{"formula": "the reaction RhF6* → RhF5* + F* on Rh(111) precovered with 9.9 F per nm²", "case": "1.01 nm² cell", "xc": "optB88-vdW//rev-vdW-DF2", "remark": "the same calculation in rev-vdW-DF2 missed its lab check on clean surfaces' barriers", "activation energy from the adsorbed reactant [eV]": 1.30}
{"formula": "dissociation of adsorbed CH₃CH₂I into adsorbed CH₂CH₂I and H on PF₃-precovered Ru(0001) (2.9 PF₃ per nm²)", "case": "surface cell area 1.02 nm²", "xc": "r2SCAN+rVV10//rev-vdW-DF2", "remark": "the same calculation in rev-vdW-DF2 missed its lab check on clean surfaces' barriers", "activation energy from the adsorbed reactant [eV]": 0.87}
{"formula": "PH₃* → PH₂* + H*, Al/Cu-terminated η2-CuAl(001), axes b < c < a", "xc": "rev-vdW-DF2", "remark": "this method missed its lab check", "activation energy from the adsorbed reactant [eV]": 0.51, "apparent activation energy relative to the gas-phase reactant [eV]": -0.17}
{"formula": "Al–N(CH₃)₂ bond scission in Al(N(CH₃)₂)3* giving Al(N(CH₃)₂)2* + N(CH₃)₂* on Al-terminated Ni₂Al₃(101̄1)", "xc": "r2SCAN+rVV10//rev-vdW-DF2", "remark": "the same calculation in rev-vdW-DF2 missed its lab check", "activation energy from the adsorbed reactant [eV]": 0.87, "apparent activation energy relative to the gas-phase reactant [eV]": -2.46}
{"formula": "surface reaction cyclo[C(CH₂)CHCHCHCH](ads) → cyclo[C(CH)CHCHCHCH](ads) + H(ads) on HfN(100) with mixed Hf/N termination", "xc": "r2SCAN+rVV10//rev-vdW-DF2", "remark": "the same calculation in rev-vdW-DF2 missed its lab check", "activation energy from the adsorbed reactant [eV]": 1.78, "apparent activation energy relative to the gas-phase reactant [eV]": -2.11}
{"formula": "dissociation of adsorbed BI₃ into adsorbed BI₂ and I on Mo(321)", "xc": "rev-vdW-DF2", "remark": "this method missed its lab check; an adsorbate has partly split; the saddle is mainly another motion than the bond's breaking; a reactant or product has no intact minimum; further bonds break past the saddle", "activation energy from the adsorbed reactant [eV]": 0.19}
{"formula": "the reaction SiH2OCH3* → SiHOCH3* + H* on Si-terminated HfSi(210) (axes b < c < a)", "xc": "RPBE//rev-vdW-DF2", "activation energy from the adsorbed reactant [eV]": 0.30}
{"formula": "the reaction CO2* → CO* + O* on Ir(211) precovered with 9.1 CO per nm²", "case": "1.09 nm² cell", "xc": "optB88-vdW//rev-vdW-DF2", "remark": "the same calculation in rev-vdW-DF2 missed its lab check on clean surfaces' barriers", "activation energy from the adsorbed reactant [eV]": 1.16, "activation energy of the reverse reaction from the separately adsorbed products [eV]": 0.74, "apparent activation energy relative to the gas-phase reactant [eV]": 0.87}
{"formula": "the reaction CH2CNCH* → CH2CN* + CH* on Co/Si-terminated CoSi2(110)", "xc": "RPBE//rev-vdW-DF2", "activation energy from the adsorbed reactant [eV]": 1.05}
{"formula": "the reaction AlH3Cl* → AlH3* + Cl* on Al/Ru-terminated RuAl(110)", "xc": "optB88-vdW//rev-vdW-DF2", "remark": "the same calculation in rev-vdW-DF2 missed its lab check; the saddle is mainly another motion than the bond's breaking", "activation energy from the adsorbed reactant [eV]": 0.07}
{"formula": "the reaction CF3CCHC(CF3)O* → CF3CCHC(CF2)O* + F* on Al/Cu-terminated θ-CuAl2(101)", "xc": "optB88-vdW//rev-vdW-DF2", "remark": "the same calculation in rev-vdW-DF2 missed its lab check", "activation energy from the adsorbed reactant [eV]": 0.15}
{"formula": "reaction Ni(CH2CHCH2)(Cp)* → Ni(CH2CHCH2)* + (Cp)* on Ni/Si-terminated NiSi(111) precovered with 1.9 (Cp) per nm²", "case": "surface cell area 1.54 nm²", "xc": "rev-vdW-DF2", "remark": "this method missed its lab check on clean surfaces' barriers; a lower path may have been missed", "activation energy from the adsorbed reactant [eV]": 0.81, "apparent activation energy relative to the gas-phase reactant [eV]": -1.17}
{"formula": "reaction Al(CH3CH(CH2)CH3)2(Me-amd)* → Al(CH3CH(CH2)CH3)(Me-amd)* + CH3CH(CH2)CH3* on Al-terminated NiAl(100)", "case": "Me-amd: N,N'-dimethylacetamidinate", "xc": "rev-vdW-DF2", "remark": "this method missed its lab check; the saddle is mainly another motion than the bond's breaking", "activation energy from the adsorbed reactant [eV]": 0.09, "apparent activation energy relative to the gas-phase reactant [eV]": -2.99}
{"formula": "decomposition SiI₂CH₃* → CH₃* + SiI₂* on Si/Ti-terminated C54-structured TiSi₂(131) (axes a < b < c)", "xc": "optB88-vdW//rev-vdW-DF2", "remark": "the same calculation in rev-vdW-DF2 missed its lab check; only an estimate, as no saddle converged", "activation energy from the adsorbed reactant [eV]": 1.42}